Computed values

With r2SCAN meta-GGA, we obtain for K3Cr(CN)6 (P2_1/c) a K 3p PDOS per atom integrated over occupied states of 6.0, an occupied K 3p band centre relative to the VBM of -11.36 eV, a Cr 3d PDOS per atom integrated over occupied states of 4.6, an occupied Cr 3d band centre relative to the VBM of -1.50 eV, a C 2p PDOS per atom integrated over occupied states of 2.5 and an occupied C 2p band centre relative to the VBM of -2.58 eV.
With r2SCAN meta-GGA, we obtain for Bi2PaMoO8 (Cmmm) a Pa 5f PDOS per atom integrated over occupied states of 1.5, an occupied Pa 5f band centre relative to the VBM of -3.48 eV, a Mo 4d PDOS per atom integrated over occupied states of 3.6, an occupied Mo 4d band centre relative to the VBM of -4.51 eV, an O 2p PDOS per atom integrated over occupied states of 4.8 and an occupied O 2p band centre relative to the VBM of -3.99 eV.